Simulation summary

S on O's site near the interface of amorphous HfO2 on monolayer WS2 (0.7 Å into the amorphous HfO2 from interface 1, at a site bonded to 2 Hf) was studied in HSE06+D3(BJ) (remark: one site in one model; a metastable level; not converged with the cell's size; this method missed its lab check), where its thermodynamic charge transition level ε(+2/+1) relative to the valence band maximum of monolayer WS₂ equals 1.19 eV, its depth of the (+2/+1) trap level below the conduction band edge of monolayer WS₂ equals 0.88 eV, its ε(+2/+1) − E_VBM, a-HfO₂ equals 2.45 eV and its CTL (+2/+1) depth below the a-HfO₂ CBM equals 3.10 eV.